DFT results

HSE06-D3(BJ)//r2SCAN+rVV10 with a ωB97M-V cluster correction gives the reaction O-AlCl2* + N2H4 → O-AlCl(NHNH2)* + HCl (co-reactant's ligand exchange; following O-H* + AlCl3 → O-AlCl2* + HCl; the grafted Al is bonded to one O and one OH of the surface) on (101) surface of α-cristobalite SiO2 with 4.9 Q³ silanols per nm² (lateral cell size 1.63 nm²) (remark: r2SCAN+rVV10 missed its lab check on barriers; the products lie above the transition state; the saddle covers only part of the step) an activation energy from the adsorbed state of 1.50 eV, an ETS relative to the separated reactants of 0.30 eV and an overall ΔE‡ including the desorption step (greatest rise from any state to any that follows it) of 1.85 eV.